First-principles data

When La2NiSi3 (Pmm2) is calculated with WC, the heat of formation is -0.80 eV/atom.
When ZrMoRu (I4mm) is calculated with r2SCAN+SOC, the heat of formation is -0.10 eV/atom.
When In2BAl2Sb5 (Imm2) is calculated with DFT-PBEsol, the heat of formation is 0.09 eV/atom.
We ran SCAN on VPt (P4/mmm) (remark: doubtful: it includes the strain energy of another functional's geometry) and found that its heat of formation is -0.80 eV/atom.
We ran MACE-MPA-0+D3(BJ) (machine-learned potential) on ZnScGaSe2STe (P1) and found that its heat of formation is -0.85 eV/atom.
We ran DFT-PBEsol on PbHgZn2S4 (R3m) and found that its heat of formation is -0.48 eV/atom.
We ran DFT-r2SCAN on CaZn2Al (R-3m) and found that its heat of formation is -0.24 eV/atom.
When CdTa3B8 (P6/mmm) is calculated with r2SCAN+SOC, the heat of formation is -0.42 eV/atom.